First-principles data

- bare Cu(111), inhibitor layer of diethyl sulfide (bound by Et2S → C4H9S* + ½ H2), 1.48 nm² cell, 0.7 molecules per nm²: r2SCAN+rVV10 work function 4.10 eV
- cubic Mo (Im-3m), suspended (100)-oriented film, 1.1 nm in thickness,, 7 atomic layers, with 10.1 F atoms/nm² adsorbed in an ordered layer on the top face: PBEsol on rescaled r2SCAN geometries (remark: this method missed its lab check on elements' work functions) work function (mean of the top and bottom faces) 4.73 eV
- initially unpassivated ruthenium (0001) surface with fluorine adsorbed to an areal density of 1.3 atoms/nm², 0.76 nm² cell: r2SCAN+rVV10 (remark: this method missed its lab check on level shifts) work function 5.26 eV, change in work function from the unmodified surface 0.18 eV
- an adlayer of Cp on Ni-terminated δ-Ni2Si(100) (axes b < a < c), 1.57 nm² cell: rev-vdW-DF2 (remark: at best metastable in rev-vdW-DF2; a forced packing, past saturation) work function (5.1 per nm²) 4.56 eV, mean Bader charge per adsorbate (5.1 per nm²) -0.35 e
- orthorhombic Si2Ti (Fddd), suspended (111)-oriented film, 0.5 nm in thickness,, with a the shortest axis and c the longest, 8 atomic layers, both faces Si-terminated and cut 0.28 Å above the next Si layer: RPBE on rescaled r2SCAN geometries (remark: this method missed its lab check on elements' work functions; partly reconstructed from the ideal cut) work function 4.62 eV
- adlayer of iPr-amd on Co(0001), 1.33 nm² cell, iPr-amd: N,N'-diisopropylacetamidinate: rev-vdW-DF2 (remark: at best metastable in rev-vdW-DF2; a forced packing, past saturation; the program warned about an electronic state) work function (3.0 per nm²) 3.31 eV, mean Bader charge per adsorbate (3.0 per nm²) -0.55 e
- MeCp/Ir(211) adlayer, 1.09 nm² cell: rev-vdW-DF2 work function (0.9 per nm²) 4.61 eV, mean Bader charge per adsorbate (0.9 per nm²) -0.10 e, work function (1.8 per nm²) 4.04 eV, mean Bader charge per adsorbate (1.8 per nm²) -0.19 e, work function (2.7 per nm²) 3.64 eV, mean Bader charge per adsorbate (2.7 per nm²) -0.20 e
- adlayer of Me-amd on Al-terminated RuAl(100), 1.61 nm² cell, Me-amd: N,N'-dimethylacetamidinate: rev-vdW-DF2 work function (2.5 per nm²) 2.05 eV, mean Bader charge per adsorbate (2.5 per nm²) -1.01 e, work function (3.1 per nm²) 1.96 eV, mean Bader charge per adsorbate (3.1 per nm²) -1.01 e, work function (3.7 per nm²) 1.80 eV, mean Bader charge per adsorbate (3.7 per nm²) -1.01 e
- pseudomorphic Ta on clean ZrN(100), 1 monolayer: r2SCAN+rVV10 work function 4.30 eV, shortest distance from the first layer to substrate N 2.06 Å, Bader charge per atom of the first layer 0.13 e, magnitude of the top layer's Hirshfeld spin moment per atom 0.47 μB, top layer's d-band centre relative to the Fermi level 0.78 eV
- orthorhombic NiSi (Pnma), suspended (100)-oriented film, 3.07 nm in thickness,, 48 atomic layers, both faces Si-terminated and cut 0.87 Å above the next Ni layer: r2SCAN (remark: this method missed its lab check on elements' work functions) work function 4.92 eV
- adsorbed NH2 on the Ru/Si-terminated (110) surface of CsCl-type RuSi, 0.97 nm² cell: rev-vdW-DF2 (remark: the surface itself rearranges) work function (16.5 per nm²) 2.86 eV, mean Bader charge per adsorbate (16.5 per nm²) -0.64 e
- cubic AlNi (Pm-3m), suspended (111)-oriented film, 0.74 nm in thickness,, 9 atomic layers, both faces Al-terminated, with 7.1 F atoms/nm² adsorbed in an ordered layer on the top face: r2SCAN (remark: this method missed its lab check on elements' work functions) work function (mean of the top and bottom faces) 5.78 eV
- coherently strained Os on V(110), 2 monolayers: r2SCAN+rVV10 (remark: the slab's magnetism may be an artefact) work function 5.48 eV, shortest distance from the first layer to substrate V 2.57 Å, Bader charge per atom of the first layer -0.38 e, magnitude of the top layer's Hirshfeld spin moment per atom 0.00 μB, top layer's d-band centre relative to the Fermi level -1.88 eV
- cubic Rh (Fm-3m), suspended (110)-oriented film, 1.21 nm in thickness,, 9 atomic layers, with 9.8 Cl atoms/nm² adsorbed in an ordered layer on the top face: r2SCAN (remark: this method missed its lab check on elements' work functions; magnetic here, unlike the bulk, perhaps spuriously) work function (mean of the top and bottom faces) 4.94 eV
- cubic Pt (Fm-3m), suspended (110)-oriented film, 0.69 nm in thickness,, 5 atomic layers: PBEsol (remark: this method missed its lab check on elements' work functions) work function 5.20 eV
- adlayer of C atoms on Mo/Si-terminated t-MoSi2(110), 1.25 nm² cell: rev-vdW-DF2 (remark: the surface itself rearranges; lies above a mixture of thinner and denser layers in rev-vdW-DF2) work function (5.6 per nm²) 5.43 eV, mean Bader charge per adsorbate (5.6 per nm²) -1.99 e